Simulation summary

Formula; Space group; Case; Method; Result
Ba4Sb3; I-43d, No. 220; Sr_Ba, on 1 of 16 sublattice sites; DFT (r2SCAN); "lattice parameter a 10.49 Å; average bond length at the dopant site (9 nearest neighbors) 3.730 Å; relative variation of the volume per atom -0.877 %"
HgCd3Mg2Te6; P3m1, No. 156; Al_Hg, on 1 of 4 sublattice sites; DFT (r2SCAN); "lattice parameter a 4.629 Å; cell parameter along the c axis 22.49 Å; average bond length at the dopant site (4 nearest neighbors) 2.660 Å; relative variation of the volume per atom -0.066 %"